Q: What does DD-RSH-CAM give for a Ce atom occupying a La lattice site in Mg$_{2}$LaNbN$_{4}$ (space group Pmn2$_{1}$) (sublattice concentration 1/4)?
A: The calculated energy separation between the highest filled and lowest empty states is 3.623 eV, the total spin moment per cell is 1 μB and the maximum spin magnetic moment on a single atom is 0.926 μB.

Task: estimate the r²SCAN result for NiAgCu$_{2}$ (space group R3m).
Answer: N(E) within ~0.2 eV of E$_{F}$ 0.491 states/eV per atom, Fermi-surface average of v$_{F}$ 5.924 10⁵ m/s and spin polarisation near the Fermi level -29.80 %